Simulation summary

| formula | system | functional | remark | result |
|---|---|---|---|---|
| N at the Σ5 (310)[001] symmetric tilt grain boundary in fcc Ir | interstitial, 4.28 solute atoms per nm² | PBEsol + spin-orbit coupling + Landauer transport | the same calculation in r2SCAN missed its lab check on pure metals' clean boundaries; the solute changed the boundary's structure; the functionals differ widely on the added resistance; may not be converged | change in specific resistance relative to the clean grain boundary -0.056 fΩ m²; ASR (area-specific resistance) 0.770 fΩ m²; mean electron reflectivity 60.0 %; Landauer conductance per unit area 0.7794 ×10¹⁵ S/m² |
| low-density a-InGaZnO₄ (ρ = 5.53 g/cm³) | O atom (bonded to 1 In, 1 Ga and 2 Zn; 2.51 Å from the defect) at an O vacancy holding one H (charge +1; as H on metal; the missing O was bonded to 2 In, 1 Ga and 1 Zn; nearest metals Ga at 1.7 Å, Zn at 2.0 Å, In at 2.6 Å, In at 2.9 Å and Ga at 3.2 Å) | HSE06 on r²SCAN geometries | such values missed their lab check; a learned potential made the glass | nuclear quadrupole coupling constant C_Q of ¹⁷O -3.41 MHz |